{"compound": "AuCs5O2Se", "space_group": "P4/mmm", "method": "LAK", "electron effective mass m* [m_e]": 1.00}
{"compound": "CaCu2Au3", "space_group": "P6/mmm", "system": "on the lattice of CaCu2Zn3", "method": "DFT-r2SCAN", "mean nearest-neighbor separation [angstrom]": 2.617, "avg. NN distance at the Au site (8 neighbors) [angstrom]": 2.574}